First-principles data

HSE06 gives Mg₄SSe₃ (No. 160) a calculated band gap of 3.66 eV. B3LYP+SOC gives CoMnZrGe (No. 216) (-1.5% biaxial strain parallel to (001)) a calculated band gap of 1.36 eV. GW (G0W0@r2SCAN) predicts that SnHgLi₂SeTe₃ (No. 8) (+0.8% [010] uniaxial strain) has a calculated band gap of 1.48 eV. TASK gives RbKLiRhH6 (P3m1) a calculated band gap of 4.35 eV. HSE06 predicts that Ca₄Ba₃O₇ (No. 71) has a calculated band gap of 3.78 eV. AM05 gives Ba₂H₂O₂ClBr (No. 156) a calculated band gap of 4.64 eV. r2SCAN gives YGa2Si2 (P-3m1) a calculated band gap of 0.00 eV. LDA predicts that Cd2Hg2ZnSe5 (R3m) has a calculated band gap of 0.00 eV.